Q: What does r2SCAN give for IrRhPt10 [I4/mmm] (+1.5% biaxial strain in the (001) plane)?
A: The average volume per atom is 15.2 Å^3/atom.

Q: What does PBEsol give for AgAl3As2Se2 [P-4m2]?
A: The K0 is 67 GPa.

Q: What does r2SCAN give for PbSnSr2Si [Pm] (+1.2% biaxial strain parallel to (010))?
A: The density of states within about 0.2 eV of the Fermi energy is 0.377 states/eV per atom, the ΔE vs. the undeformed cell is 2.580 meV per atom and the half-trace of the in-plane stress tensor (compression negative) is 1.027 GPa.

Q: What does HSE06 give for PbCd6Te7 [R3m]?
A: The theoretical Eg is 1.55 eV.

Task: estimate the r2SCAN result for InZn3Rh4V4 [I4mm].
Answer: enthalpy of formation -0.36 eV atom⁻¹

Q: What does r2SCAN give for TiAl3-type Pd3In [I4/mmm] (+2% biaxial strain in the (110) plane)?
A: The average volume per atom is 16.3 Å^3/atom.

Task: estimate the HSE06 result for CdH4O2Br2 [C2/m] (fixed MgH4O2Br2 cell).
Answer: theoretical smallest direct gap 4.796 eV

Task: estimate the r2SCAN result for GaInCdSe2Te2 [C2] (-1.2% uniaxial strain parallel to [001]).
Answer: lattice parameter along the a axis 8.539 Å, lattice constant b 11.54 Å, unit cell dimension c 6.084 Å, density ρ 5.372 g/cm³, average nearest-neighbor distance 2.550 Å and shortest In–X distance (X in the first shell) 2.622 Å

Task: estimate the HSE06 result for GaMgIr2 [Fm-3m].
Answer: average volume per atom 14.0 Å^3/atom

Q: What does HLE17 give for Ca4Mg2BiAsSb2 [Pm]?
A: The hole effective mass mh* harmonically averaged over directions is 0.305 m0.

Q: What does r²SCAN+rVV10+SOC give for Al2CuAgTe4 [I-4] (+1% biaxial strain parallel to (100))?
A: The ΔE vs. the undeformed cell is 1.101 meV per atom and the half-trace of the in-plane stress tensor (compression negative) is 0.610 GPa.

Task: estimate the HSE06+D3(BJ) result for NbOCl2Br [C2/m].
Answer: theoretical Eg 3.21 eV